Simulation summary

Si0.5Ge0.5(100)-(2×1) with one H on each dimer atom versus amorphous SiO2 with 4.1 OH per nm², initial uptake of (cyclopentadienyl)tris(dimethylamido)hafnium with no inhibitor, P_prec = 10 Pa | transition-state theory on optB88-vdW//r²SCAN+rVV10 (no better than guessing on published processes) (remark: r2SCAN+rVV10 missed its lab check on sticking probabilities; first steps on ideal surfaces, not a film's selectivity; one patch of a glass that a learned potential made; the slab has a lower form; this approach missed its lab check on selectivity) | log10 rate ratio of uptake, H-terminated SiGe versus SiO2, at 150 °C: -0.7 | log10 rate ratio of uptake, H-terminated SiGe versus SiO2, at 250 °C: -1.7 | log10 rate ratio of uptake, H-terminated SiGe versus SiO2, at 350 °C: -2.4